rhombohedral Cu4Zn3 (space group R-3m) was studied in DFT (r2SCAN), where its enthalpy of formation equals -0.04 eV per atom. tetragonal KLiZnS2 (space group I-4m2) was studied in r2SCAN+rVV10, where its enthalpy of formation equals -1.32 eV per atom. Within DFT-PBE, orthorhombic ZrNbCo (space group Fddd) is found to have an average volume per atom of 16.8 Å³/atom. Tl2Au4Se3 (space group Pmmn) (gap: HSE06, wavelength: 589, thickness: 500) was studied in HSE06 (with PBE's spin-orbit coupling added), where its calculated difference between the minimum direct and fundamental band gaps including spin–orbit coupling equals 0.01 eV.